compound, functional, result
homogeneous gas-phase protolytic reaction between MoO2F2 and H2O2 producing MoO2(OOH)F and HF, ωB97X-D3(BJ), "Mo-O distance (new bond, first product) 1.92 Å; Mayer bond order of the first product's new molybdenum–oxygen bond 1.04; net atomic charge of Mo in the first product by Hirshfeld partitioning 1.01 e; length of the newly formed H–F bond in the second product 0.93 Å; Mayer bond order between the newly bonded H and F atoms in the second product 0.97"
homogeneous gas-phase protolytic reaction between MoOCl3 and HCOOH producing MoO(HCOO)Cl2 and HCl, ωB97X-D3(BJ), "Mo-O distance (new bond, first product) 2.12 Å; Mayer bond order of the first product's new molybdenum–oxygen bond 1.05; net atomic charge of Mo in the first product by Hirshfeld partitioning 0.80 e; length of the newly formed H–Cl bond in the second product 1.28 Å; Mayer bond order between the newly bonded H and Cl atoms in the second product 0.99"